With HSE06 on r²SCAN geometries, we obtain for a Zn atom (bonded to 4 O at 1.98 to 2.05 Å) (the lower in coupling of 2 such) in amorphous In-Zn oxide (In:Zn = 1:3) (defect-free, quenched sample 7) (remark: such values missed their lab check; a learned potential made the glass) a C_Q(⁶⁷Zn) of 21.9 MHz.
With LAK on r²SCAN geometries, we obtain for a Zn atom (bonded to 4 O; 2.49 Å from the defect) at interstitial H (charge +1; as a hydroxyl; nearest metals Ga at 2.4 Å, Zn at 2.5 Å, In at 2.6 Å, In at 3.1 Å and Zn at 3.1 Å) in InGaZnO4 (amorphous, quench rate = 3 K/ps) (remark: such values missed their lab check; a learned potential made the glass) a C_Q(⁶⁷Zn) of -32.8 MHz.
With HSE06 on r²SCAN geometries, we obtain for a Zn atom (bonded to 4 O; 3.22 Å from the defect) at an O vacancy holding one H (charge +1; as H on metal; the missing O was bonded to 1 In and 3 Zn; nearest metals Zn at 2.0 Å, Zn at 2.2 Å, In at 2.6 Å, Zn at 2.7 Å and Zn at 3.2 Å) in amorphous In-Zn mixed oxide with a molar In-to-Zn ratio of 1:5 (remark: such values missed their lab check; a learned potential made the glass) a C_Q(⁶⁷Zn) of 16.9 MHz.
With r²SCAN, we obtain for a Zn atom (bonded to 4 O; 3.12 Å from the defect) at an O vacancy holding one H (charge -1; as H on metal; the missing O was bonded to 2 In, 1 Ga and 1 Zn; nearest metals In at 2.0 Å, In at 2.2 Å, Zn at 2.5 Å, Ga at 3.0 Å and Zn at 3.1 Å) in amorphous indium gallium zinc oxide with an atomic ratio of In:Ga:Zn = 2:1:3 (remark: such values missed their lab check; a learned potential made the glass; metals trap two of the electrons, and in HSE06 such forms are almost never as stable as charge +1) a C_Q(⁶⁷Zn) of 29.8 MHz and an EFG asymmetry parameter η of 0.81.
With HSE06 on r²SCAN geometries, we obtain for a Zn atom (bonded to 5 O at 1.94 to 2.45 Å) in amorphous In-Zn mixed oxide with a molar In-to-Zn ratio of 1:2 (undefected host, quenched structure no. 3) (remark: such values missed their lab check; a learned potential made the glass) a C_Q(⁶⁷Zn) of -12.5 MHz.
Calculations on a Zn atom (neighbours O at 1.92, 1.95 and 2.02 Å; H at 1.80 and 1.89 Å; nearest metal Ga at 3.11 Å; 1.79 Å from the defect) at an O vacancy holding two H (charge 0; as two H on metals; the missing O was bonded to 1 In, 1 Ga and 1 Zn; nearest metals Zn at 1.8 Å, Ga at 2.1 Å, In at 2.6 Å, Ga at 3.1 Å and Ga at 3.2 Å) in amorphous indium gallium zinc oxide with an atomic ratio of In:Ga:Zn = 1:2:1 with HSE06 on r²SCAN geometries (remark: such values missed their lab check; a learned potential made the glass) yield a C_Q(⁶⁷Zn) of 11.0 MHz and an EFG asymmetry parameter η of 0.51.
With LAK on r²SCAN geometries, we obtain for a Zn atom (bonded to 5 O; 2.35 Å from the defect) at interstitial H (charge -1; as a hydroxyl; nearest metals Zn at 2.2 Å, Zn at 2.4 Å, Zn at 2.4 Å, Zn at 2.4 Å and Zn at 2.7 Å) in amorphous Ga-Zn mixed oxide with a molar Ga-to-Zn ratio of 1:2 (remark: such values missed their lab check; a learned potential made the glass; metals trap two of the electrons, and in HSE06 such forms are almost never as stable as charge +1; includes a lasting rearrangement of the glass) a C_Q(⁶⁷Zn) of -17.2 MHz.
Calculations on a Zn atom (with a share of the trapped electrons; neighbours O at 1.98 and 1.98 Å; H at 1.67 Å; nearest metal In at 2.57 Å; 1.53 Å from the defect) at an O vacancy with one H 2.0 Å away (charge -1; as H on metal; the missing O was bonded to 3 In and 1 Zn; the metals nearest to the vacant site are Zn at 1.5 Å, In at 2.0 Å, In at 2.3 Å, In at 2.8 Å and In at 3.0 Å) in amorphous In-Zn oxide (In:Zn = 1:1) with HSE06 on r²SCAN geometries (remark: such values missed their lab check; a learned potential made the glass; it may ionize in a larger cell; metals trap two of the electrons, and in HSE06 such forms are almost never as stable as charge +1) yield a C_Q(⁶⁷Zn) of -9.5 MHz and an EFG asymmetry parameter η of 0.37.
With r²SCAN, we obtain for a Zn atom (bonded to 4 O; 4.00 Å from the defect) at an O vacancy (charge 0; the missing O was bonded to 2 Ga and 1 Zn; nearest metals Ga at 1.4 Å, Zn at 1.9 Å, Ga at 2.0 Å, Ga at 3.3 Å and Ga at 3.4 Å) in amorphous Ga-Zn mixed oxide with a molar Ga-to-Zn ratio of 1:1 (remark: such values missed their lab check; a learned potential made the glass) a C_Q(⁶⁷Zn) of -13.9 MHz and an EFG asymmetry parameter η of 0.82.
Calculations on a Zn atom (bonded to 5 O at 1.99 to 2.40 Å) in amorphous indium gallium zinc oxide with an atomic ratio of In:Ga:Zn = 1:3:6 (undefected host, quenched structure no. 8) with HSE06 on r²SCAN geometries (remark: such values missed their lab check; a learned potential made the glass) yield a C_Q(⁶⁷Zn) of 9.8 MHz.
Calculations on a Zn atom (bonded to 5 O; to 4 O without the defect; 3.02 Å from the defect) at an O vacancy holding two H (charge +2; as one H on metal and a hydroxyl; the missing O was bonded to 3 In and 1 Zn; nearest metals In at 2.1 Å, In at 2.3 Å, Zn at 2.3 Å, In at 2.6 Å and Ga at 3.3 Å) in amorphous indium gallium zinc oxide with an atomic ratio of In:Ga:Zn = 4:1:1 with HSE06 on r²SCAN geometries (remark: such values missed their lab check; a learned potential made the glass) yield a C_Q(⁶⁷Zn) of 14.2 MHz.
Calculations on a Zn atom (bonded to 4 O; 2.49 Å from the defect) at an O vacancy holding two H (charge 0; as one H on metal and a hydroxyl; the missing O was bonded to 2 In and 1 Ga; nearest metals Ga at 1.9 Å, In at 2.3 Å, In at 2.5 Å, Zn at 3.2 Å and Zn at 3.8 Å) in amorphous indium gallium zinc oxide with an atomic ratio of In:Ga:Zn = 5:1:6 with LAK on r²SCAN geometries (remark: such values missed their lab check; a learned potential made the glass; it may ionize in a larger cell) yield a C_Q(⁶⁷Zn) of 25.4 MHz.
With HSE06 on r²SCAN geometries, we obtain for a Zn atom (bonded to 4 O; 3.65 Å from the defect) at interstitial H (charge -1; as a hydroxyl; nearest metals Ga at 2.4 Å, Zn at 2.4 Å, Zn at 2.5 Å, Ga at 3.0 Å and Ga at 3.4 Å) in amorphous Ga-Zn mixed oxide with a molar Ga-to-Zn ratio of 2:1 (remark: such values missed their lab check; a learned potential made the glass; metals trap two of the electrons; includes a lasting rearrangement of the glass; the sign means little, as η is near 1) a C_Q(⁶⁷Zn) of -4.4 MHz.
With r²SCAN, we obtain for a Zn atom (bonded to 4 O at 1.98 to 2.07 Å) in amorphous Ga-Zn mixed oxide with a molar Ga-to-Zn ratio of 1:5 (undefected host, quenched structure no. 6) (remark: such values missed their lab check; a learned potential made the glass) a C_Q(⁶⁷Zn) of 14.0 MHz and an EFG asymmetry parameter η of 0.76.
With r²SCAN, we obtain for a Zn atom (bonded to 4 O at 1.89 to 2.00 Å) in amorphous In-Ga-Zn oxide (In:Ga:Zn = 2:1:1) (defect-free, quenched sample 8) (remark: such values missed their lab check; a learned potential made the glass) a C_Q(⁶⁷Zn) of -16.1 MHz and an EFG asymmetry parameter η of 0.56.
Calculations on a Zn atom (bonded to 5 O; to 4 O without the defect; 1.53 Å from the defect) at an O vacancy (charge +2; the missing O was bonded to 2 In and 1 Zn; nearest metals Zn at 1.5 Å, In at 2.1 Å, Zn at 2.7 Å, In at 2.9 Å and Zn at 3.1 Å) in amorphous In-Zn oxide (In:Zn = 2:1) with r²SCAN (remark: such values missed their lab check; a learned potential made the glass) yield a C_Q(⁶⁷Zn) of 22.9 MHz and an EFG asymmetry parameter η of 0.11.
Calculations on a Zn atom (bonded to 4 O; 2.09 Å from the defect) at an O vacancy (charge +2; the missing O was bonded to 3 In and 1 Zn; nearest metals Zn at 2.1 Å, In at 2.3 Å, In at 2.4 Å, In at 2.6 Å and Ga at 3.8 Å) in amorphous In-Ga-Zn oxide (In:Ga:Zn = 3:1:1) with HSE06 on r²SCAN geometries (remark: such values missed their lab check; a learned potential made the glass) yield a C_Q(⁶⁷Zn) of -29.7 MHz.
With HSE06 on r²SCAN geometries, we obtain for a Zn atom (neighbours O at 1.94, 2.04, 2.11 and 2.43 Å; H at 1.75 Å; nearest metal In at 3.07 Å; 1.75 Å from the defect) at an O vacancy with one H 3.4 Å away (charge -1; as H on metal; the missing O was bonded to 3 In and 1 Zn; the metals nearest to the vacant site are In at 1.7 Å, In at 2.0 Å, In at 2.4 Å, In at 2.5 Å and Zn at 3.7 Å) in amorphous In-Zn mixed oxide with a molar In-to-Zn ratio of 5:1 (remark: such values missed their lab check; a learned potential made the glass; the structure isn't a minimum in HSE06; it may ionize in a larger cell; metals trap two of the electrons, and in HSE06 such forms are almost never as stable as charge +1) a C_Q(⁶⁷Zn) of -23.0 MHz and an EFG asymmetry parameter η of 0.80.
With HSE06 on r²SCAN geometries, we obtain for a Zn atom (bonded to 4 O; 3.88 Å from the defect) at an O vacancy holding one H (charge -1; as H on metal; the missing O was bonded to 3 In and 1 Ga; nearest metals Ga at 1.8 Å, In at 2.2 Å, In at 2.4 Å, In at 2.5 Å and Ga at 3.4 Å) in amorphous indium gallium zinc oxide with an atomic ratio of In:Ga:Zn = 2:1:2 (remark: such values missed their lab check; a learned potential made the glass; it may ionize in a larger cell; metals trap two of the electrons, and in HSE06 such forms are almost never as stable as charge +1) a C_Q(⁶⁷Zn) of 24.1 MHz.
With LAK on r²SCAN geometries, we obtain for a Zn atom (bonded to 5 O; to 4 O without the defect; 2.49 Å from the defect) at interstitial H (charge +1; as a hydroxyl; nearest metals Zn at 2.5 Å, In at 2.7 Å, In at 2.8 Å, In at 2.8 Å and In at 3.4 Å) in amorphous In-Ga-Zn oxide (In:Ga:Zn = 10:1:1) (remark: such values missed their lab check; a learned potential made the glass) a C_Q(⁶⁷Zn) of -16.0 MHz.
With LAK on r²SCAN geometries, we obtain for a Zn atom (bonded to 4 O; 3.59 Å from the defect) at an O vacancy (charge +2; the missing O was bonded to 1 In, 1 Ga and 1 Zn; nearest metals Ga at 2.2 Å, In at 2.5 Å, Zn at 2.6 Å, In at 3.1 Å and Ga at 3.5 Å) in amorphous indium gallium zinc oxide with an atomic ratio of In:Ga:Zn = 3:2:1 (remark: such values missed their lab check; a learned potential made the glass) a C_Q(⁶⁷Zn) of 16.3 MHz.
Calculations on a Zn atom (bonded to 6 O; to 5 O without the defect; 3.52 Å from the defect) at interstitial H (charge -1; as a hydroxyl; nearest metals Ga at 2.3 Å, Ga at 2.6 Å, Ga at 2.7 Å, Zn at 3.0 Å and Ga at 3.2 Å) in amorphous Ga-Zn oxide (Ga:Zn = 5:1) with LAK on r²SCAN geometries (remark: such values missed their lab check; a learned potential made the glass; metals trap two of the electrons; includes a lasting rearrangement of the glass) yield a C_Q(⁶⁷Zn) of -32.6 MHz.
With r²SCAN, we obtain for a Zn atom (bonded to 5 O; to 4 O without the defect; 2.62 Å from the defect) at interstitial H (charge -1; as a hydroxyl; nearest metals Zn at 2.5 Å, Zn at 2.6 Å, Zn at 2.6 Å, Zn at 2.6 Å and In at 2.7 Å) in amorphous In-Ga-Zn oxide (In:Ga:Zn = 1:1:2) (remark: such values missed their lab check; a learned potential made the glass; it may ionize in a larger cell; metals trap two of the electrons, and in HSE06 such forms are almost never as stable as charge +1; includes a lasting rearrangement of the glass) a C_Q(⁶⁷Zn) of 16.2 MHz and an EFG asymmetry parameter η of 0.30.
With LAK on r²SCAN geometries, we obtain for a Zn atom (bonded to 5 O; 3.35 Å from the defect) at an O vacancy (charge 0; the missing O was bonded to 1 In, 1 Ga and 1 Zn; nearest metals Ga at 1.4 Å, Zn at 1.6 Å, In at 2.1 Å, Zn at 3.3 Å and Zn at 3.4 Å) in amorphous indium gallium zinc oxide with an atomic ratio of In:Ga:Zn = 5:1:3 (remark: such values missed their lab check; a learned potential made the glass) a C_Q(⁶⁷Zn) of 13.8 MHz.
With r²SCAN, we obtain for a Zn atom (bonded to 4 O; 3.20 Å from the defect) at interstitial H (charge +1; as a hydroxyl; nearest metals Ga at 2.6 Å, In at 2.7 Å, In at 2.7 Å, Zn at 3.2 Å and Ga at 3.2 Å) in amorphous indium gallium zinc oxide with an atomic ratio of In:Ga:Zn = 2:3:1 (remark: such values missed their lab check; a learned potential made the glass; includes a lasting rearrangement of the glass; the sign means little, as η is near 1) a C_Q(⁶⁷Zn) of 28.7 MHz and an EFG asymmetry parameter η of 0.95.